Computed values

[GGA-PBEsol] trigonal calcium nitride (Ca3N2) (P-3m1, #164) (remark: without LO-TO splitting): highest-frequency Γ mode without LO–TO splitting = 410 1/cm